According to r²SCAN+rVV10, the reaction Hf-O + HF → Hf-F + H-O of one molecule with one Hf-O bond in non-crystalline Hf2Si2O5N2 (for one 1.96 Å Hf–O bond selected for low product energy, attacked Hf coordinated by 6 O, leaving O by 2 Hf, Hf–O–Hf angle 147°) (remark: a learned potential made the glass; other bonds change too; the molecule splits at another bond first; the attacked bond doesn't fully break) has a zero-point vibrational energy correction to the reaction energy (isolated molecule and bare glass as reactants) of 0.09 eV.

According to binary-encounter-Bethe (BEB) theory on Hartree-Fock orbitals with an ωB97M-V threshold, gaseous Fe(CO)3(NH3) (name: amminetricarbonyliron) (remark: not checked against measurements; Hartree-Fock's electronic state may differ from DFT's) has a 50 eV total electron ionisation (EI) cross-section of 12.2 Å², a 70 eV total electron ionisation (EI) cross-section of 13.7 Å², a 100 eV total electron ionisation (EI) cross-section of 14.1 Å², a 200 eV total electron ionisation (EI) cross-section of 12.2 Å², a 500 eV total electron ionisation (EI) cross-section of 7.77 Å² and a 1000 eV total electron ionisation (EI) cross-section of 4.88 Å².

At the transition-state theory on ωB97M-V//r²SCAN+rVV10 level, the reaction [C4H9S]* + MoO2Cl2 → Cl* + [C4H9S]MoO2Cl at a full inhibitor layer of butanethiol (bound by BuSH + OH* → C4H9S* + H2O; 2.7 per nm²) on amorphous TiO2 with 4.1 OH/nm² (10 Pa gas pressure, 1.46 nm² cell) (remark: not checked against measurements; no saddle was found; one patch of a glass that a learned potential made; the products lie above the transition state; with estimated vibrations) shows a log10 of the fraction of impinging molecules that react at 400 °C of -0.4.

At the r²SCAN ΔSCF on r²SCAN+rVV10 geometries level, a surface Ru atom (bonded to 9 Ru, and to 2 C of the adsorbate; 1.1 Å below the adsorbate-free surface's top heavy atom) beside intact adsorbed thiophene on Ru(0001) with a quarter monolayer of atomic oxygen adsorbed at hcp hollows in a (2×2) arrangement (coverage = 0.99/nm2) (remark: its lab check passed, but had no case like this; partly dissociated, with a bond stretched by over 18%; a bond of the surface opens) shows an EB(Ru 3d5/2) (EF = 0, calibrated to one experimental line) of 279.89 eV, a ΔBE(Ru 3d5/2) vs. the substrate peak of -0.11 eV, an initial-state part of BE(Ru 3d5/2) − BE(substrate Ru 3d5/2) of -0.15 eV and a ΔBE_final(Ru 3d5/2) vs. substrate peak of 0.04 eV.

According to r²SCAN, tetragonal (P42/nmc) HfO2 with Al on 6.25% of the cation sites, Ti on 3.12% of the cation sites and compensating vacancies on 1.56% of the O sites (stress-free, one quasi-random Hf29Al2TiO63 cell) (remark: not checked against measurements; the tetragonal cell is distorted, and is tetragonal only on average) has an average high-frequency dielectric constant ε∞ of 4.64.

According to r²SCAN-D4/SMD//B3LYP-D4, the aqueous cleavage of the Ge-H bond of Ge(GeH3)2(OH)-H (a cluster model of germanium) by OH⁻ (3 further explicit waters, etchant at 1 mol/L, associative path) (remark: this method missed its lab check; no saddle was found, so a constrained structure stands in for it) has a free energy of the second transition state (Ge–H bond breaking) relative to the isolated reactants at 25 °C of 93.5 kJ mol⁻¹.

At the r²SCAN+rVV10 level, the removal of one surface atom as CuI2(g) on initially bare Cu(111), after adsorbing 9.1 I per nm² (0.66 nm² cell) (remark: not checked against measurements; a rebuilt layer, which a real surface needn't reach; an upper bound) shows an energy required for removal at the least strongly held site found, any ligands being taken from the surface of 0.96 eV.

According to PBEsol, AlN (wurtzite), La content 16.7% of cation sites ((0001) film, +3% biaxial strain, one Al40La8N48 SQS, single-domain) (remark: the same calculation in r2SCAN+rVV10 missed its lab check) has a d33,eff of a clamped film along the film normal of 7.96 pm/V.

At the r²SCAN level, a Zn atom (with a share of the trapped electrons; neighbours O at 1.92 and 1.95 Å; nearest metal In at 2.53 Å; 2.09 Å from the defect) at an O vacancy (charge 0; the missing O was bonded to 2 In and 1 Zn; nearest metals In at 1.8 Å, Zn at 2.1 Å, In at 2.5 Å, Ga at 3.1 Å and Ga at 3.6 Å) in low-density amorphous InGaZnO4 (5.24 g/cm³) (remark: such values missed their lab check; a learned potential made the glass) shows a C_Q(⁶⁷Zn) of 47.4 MHz and a quadrupolar asymmetry parameter ηQ of 0.23.

At the PBE0-D3(BJ)//ωB97X-D3(BJ) level, the gas-phase dissociative electron attachment e⁻ + WO2(NH2)2 → WO2(NH2) + NH2⁻ (remark: not checked against measurements) shows a 0 K thermochemical limit for the reaction of 3.74 eV.

At the CCSD(T)//ωB97X-D3(BJ) level, gaseous EtCHO (name: propanal) shows an IP_vert of 10.13 eV and an adiabatic ionization potential of 9.97 eV.

According to r²SCAN molecular dynamics, a recoiling O atom in MgO (Fm-3m) (bonded to 6 Mg, 184-atom cell at 0 K, kicked about 3° off [111], 53° from pointing at a bonded neighbour, on a line that passes 0.2 Å from the Mg atom 3.6 Å ahead, one trajectory after a recoil of 67.5 eV) has an E_pot(t = 28.15 fs) − E_pot(perfect crystal) of 38.88 eV, an E_pot(t = 41.48 fs) − E_pot(perfect crystal) of 42.52 eV, an E_pot(t = 63.78 fs) − E_pot(perfect crystal) of 46.34 eV, an E_pot(t = 93.21 fs) − E_pot(perfect crystal) of 39.37 eV, an E_pot(t = 138.66 fs) − E_pot(perfect crystal) of 26.78 eV and an E_pot(t = 208.02 fs) − E_pot(perfect crystal) of 26.69 eV.